a shorted capacitor of polar (Pca21) HfO2 (001) between Rh(110) electrodes, 8 cation planes thick, fcc Rh strained to fit the film, abrupt single-domain model, polarization counted from cubic fluorite, polarized from bottom to top, with one O moved from the film's outermost layer into the electrode at the top interface, one per 79 Å², neutral cell
functional: RPBE on r2SCAN+rVV10 geometries
remark: the same calculation in r2SCAN+rVV10 missed its lab check; includes a slide or shear of the stack
ΔE for O transfer (film → electrode): 3.93 eV

a shorted capacitor of polar (Pca21) Hf0.5Zr0.5O2 (001) between Pd(110) electrodes, 8 cation planes thick, ordered alloy, fcc Pd strained to fit the film, abrupt single-domain model, polarization counted from cubic fluorite, polarized from bottom to top, with one O moved from the film's outermost layer into the electrode at the top interface, one per 79 Å², neutral cell
functional: spin-polarized r2SCAN+rVV10 on geometries relaxed without spin
remark: the same calculation in r2SCAN+rVV10 missed its lab check; an electrode reconstructed; the defect may be spread over several sites
ΔE for O transfer (film → electrode): 3.58 eV

short-circuited metal-ferroelectric-metal capacitor with (001)-oriented Pca21 ZrO2 and RuAl(110) electrodes, 8 cation planes thick, CsCl-type RuAl strained to fit the film, abrupt single-domain model, polarization counted from cubic fluorite, polarized from bottom to top, with one O moved from the film's outermost layer into the electrode at the bottom interface, one per 80 Å², neutral cell
functional: LDA on r2SCAN+rVV10 geometries
remark: the same calculation in r2SCAN+rVV10 missed its lab check
ΔE for O transfer (film → electrode): 2.23 eV